Simulation summary

The recoil ejection of CuN from the surface of clean Cu(111) surface after addition of 4.6 N/nm² (outward normal recoil on the CuN moiety as a whole, bridging ligands shared with neighbours included, surface coordination 8 Cu-Cu/1 Cu-N/3 N-Cu, Cu 0.27 Å down from the highest atom, 0.66 nm² surface cell, 0 K) was studied in DFT (r2SCAN), where its mean length of its Cu-Cu bonds to the surface (before the kick) equals 2.71 Å, its length of its Cu-N bond to the surface (before the kick) equals 1.92 Å, its mean length of its N-Cu bonds to the surface (before the kick) equals 1.88 Å, its Cu-N bond length within the group (before the kick) equals 1.84 Å, its total Bader charge of the group (before the kick) equals -0.53 e and its Bader charge of the kicked Cu (before the kick) equals 0.50 e.